DFT results

According to mTASK, a neutral missing N atom in Mg3MnN3 (P-3, No. 147) (42-atom simulation cell) has a total spin moment per cell of 1 Bohr magnetons and a maximum local spin moment of 3.275 Bohr magnetons.